Computed values

dissociation of AlHI into AlH and I in the gas phase
functional: ωB97M-V//ωB97X-D3(BJ)
remark: not checked against measurements
bond dissociation energy at 0 K: 1.99 eV

dissociation of MoH6 into MoH5 and H in the gas phase
functional: CCSD(T)//ωB97X-D3(BJ)
remark: not checked against measurements
bond dissociation energy at 0 K: 2.62 eV

Ti(SiH3)Cl3(g) dissociating to TiCl3(g) and SiH3(g)
functional: r²SCAN-D4//ωB97X-D3(BJ)
remark: not checked against measurements
bond dissociation energy at 0 K: 1.72 eV

gas-phase dissociation IrCp(CO)(NH3) → IrCp(NH3) + CO
functional: PBE0-D3(BJ)//ωB97X-D3(BJ)
remark: not checked against measurements
bond dissociation energy at 0 K: 3.05 eV

the gas-phase dissociation IrOI → IrO + I
functional: r²SCAN-D4//ωB97X-D3(BJ)
remark: not checked against measurements; a ground state's spin is unsure
bond dissociation energy at 0 K: 3.10 eV

gas-phase dissociation SiBr(NMe2)2 → SiBr(NMe2) + NMe2
functional: B2GP-PLYP-D3(BJ)//ωB97X-D3(BJ)
remark: not checked against measurements
bond dissociation energy at 0 K: 1.99 eV

the gas-phase dissociation RhCp(py) → Rh(py) + Cp, py: pyridine
functional: ωB97M-V//ωB97X-D3(BJ)
remark: not checked against measurements
bond dissociation energy at 0 K: 3.65 eV

the gas-phase dissociation CuCl(NCMe) → CuCl + MeCN, NCMe: acetonitrile
functional: PBE0-D3(BJ)//ωB97X-D3(BJ)
remark: not checked against measurements
bond dissociation energy at 0 K: 1.81 eV

dissociation of IrOBr into IrO and Br in the gas phase
functional: r²SCAN-D4//ωB97X-D3(BJ)
remark: not checked against measurements; a ground state's spin is unsure
bond dissociation energy at 0 K: 3.77 eV

the gas-phase dissociation ReS → Re + S
functional: B2GP-PLYP-D3(BJ)//ωB97X-D3(BJ)
remark: not checked against measurements; a ground state's spin is unsure
bond dissociation energy at 0 K: 3.77 eV

dissociation of CF2ClBr into CFClBr and F in the gas phase
functional: ωB97M-V//ωB97X-D3(BJ)
remark: not checked against measurements
bond dissociation energy at 0 K: 4.92 eV

gas-phase dissociation BMe(OiPr) → BMe + OiPr
functional: PBE0-D3(BJ)//ωB97X-D3(BJ)
remark: not checked against measurements
bond dissociation energy at 0 K: 4.89 eV

dissociation of SiF3Cl into SiF2Cl and F in the gas phase
functional: r²SCAN-D4//ωB97X-D3(BJ)
remark: not checked against measurements
bond dissociation energy at 0 K: 6.72 eV

MgBr(OH)(g) dissociating to MgBr(g) and OH(g)
functional: CCSD(T)//ωB97X-D3(BJ)
remark: not checked against measurements
bond dissociation energy at 0 K: 4.70 eV

the gas-phase dissociation PMe2(NCO) → PMe(NCO) + CH3
functional: r²SCAN-D4//ωB97X-D3(BJ)
remark: not checked against measurements
bond dissociation energy at 0 K: 2.73 eV

gas-phase dissociation InCl(NMe2) → InCl + NMe2
functional: B2GP-PLYP-D3(BJ)//ωB97X-D3(BJ)
remark: not checked against measurements
bond dissociation energy at 0 K: 0.53 eV

Sn–NH2 bond cleavage in gas-phase Sn(NH2)
functional: B2GP-PLYP-D3(BJ)//ωB97X-D3(BJ)
remark: not checked against measurements; an atom's spin-orbit lowering may be too small
bond dissociation energy at 0 K: 3.03 eV

gas-phase dissociation SiMe3(NC4H8) → SiMe2(NC4H8) + CH3, ligand: pyrrolidino
functional: r²SCAN-D4//ωB97X-D3(BJ)
remark: not checked against measurements
bond dissociation energy at 0 K: 3.53 eV

dissociation of CrI3 into CrI2 and I in the gas phase
functional: ωB97M-V//ωB97X-D3(BJ)
remark: not checked against measurements; includes a large, rough spin-orbit shift
bond dissociation energy at 0 K: 1.28 eV

RuH(PF3)2(g) dissociating to RuH(PF3)(g) and PF3(g)
functional: r²SCAN-D4//ωB97X-D3(BJ)
remark: not checked against measurements
bond dissociation energy at 0 K: 1.85 eV

dissociation of HCO into CO and H in the gas phase
functional: PBE0-D3(BJ)//ωB97X-D3(BJ)
remark: not checked against measurements
bond dissociation energy at 0 K: 0.86 eV

dissociation of TaClBr into TaBr and Cl in the gas phase
functional: PBE0-D3(BJ)//ωB97X-D3(BJ)
remark: not checked against measurements; includes a large, rough spin-orbit shift; a ground state's spin is unsure
bond dissociation energy at 0 K: 5.31 eV

dissociation of SiBr3I into SiBr2I and Br in the gas phase
functional: B2GP-PLYP-D3(BJ)//ωB97X-D3(BJ)
remark: not checked against measurements
bond dissociation energy at 0 K: 3.65 eV

RuH2(PF3)3(g) dissociating to RuH2(PF3)2(g) and PF3(g)
functional: ωB97M-V//ωB97X-D3(BJ)
remark: not checked against measurements
bond dissociation energy at 0 K: 1.73 eV

gas-phase dissociation AlH(NMe2)2 → Al(NMe2)2 + H
functional: PBE0-D3(BJ)//ωB97X-D3(BJ)
remark: not checked against measurements
bond dissociation energy at 0 K: 3.51 eV

gas-phase dissociation Hacnac → CH3C(O)CHC(CH3)NH + CH3, parent molecule: 4-methylamino-3-penten-2-one
functional: r²SCAN-D4//ωB97X-D3(BJ)
remark: not checked against measurements
bond dissociation energy at 0 K: 3.14 eV

gas-phase dissociation Ni(CO)2(SMe2) → Ni(CO)(SMe2) + CO
functional: B2GP-PLYP-D3(BJ)//ωB97X-D3(BJ)
remark: not checked against measurements
bond dissociation energy at 0 K: 1.76 eV

gas-phase dissociation MgH(NMe2) → MgH + NMe2
functional: ωB97M-V//ωB97X-D3(BJ)
remark: not checked against measurements
bond dissociation energy at 0 K: 2.96 eV

dissociation of TeOCl2 into TeOCl and Cl in the gas phase
functional: CCSD(T)//ωB97X-D3(BJ)
remark: not checked against measurements
bond dissociation energy at 0 K: 2.64 eV

gas-phase dissociation dioxane → C4H7O2 (SMILES [CH]1COCCO1) + H, parent molecule: 1,4-dioxane
functional: B2GP-PLYP-D3(BJ)//ωB97X-D3(BJ)
remark: not checked against measurements
bond dissociation energy at 0 K: 4.01 eV

gas-phase dissociation MoCl(PMe3) → Mo(PMe3) + Cl
functional: CCSD(T)//ωB97X-D3(BJ)
remark: not checked against measurements; a ground state's spin is unsure
bond dissociation energy at 0 K: 5.01 eV

gas-phase dissociation In(CH2tBu)Cl2 → In(CH2tBu)Cl + Cl
functional: ωB97M-V//ωB97X-D3(BJ)
remark: not checked against measurements
bond dissociation energy at 0 K: 4.00 eV